3C-SiC, (1 1 0) slab, hydrogen-terminated film, 7.7 Å thick by DFT-PBE -> surface energy relative to the bulk and H2 molecules -0.081 J/m²